Within r2SCAN meta-GGA, La2NiPt6B (R-3m, no. 166) is found to have a 5d-projected electron count per La site in the occupied bands of 2.0, a La 5d-band center vs. EF (occupied states) of -3.21 eV, a 4f-projected electron count per La site in the occupied bands of 0.2, a La 4f-band center vs. EF (occupied states) of -2.52 eV, a 3d-projected electron count per Ni site in the occupied bands of 8.7 and a Ni 3d-band center vs. EF (occupied states) of -2.14 eV.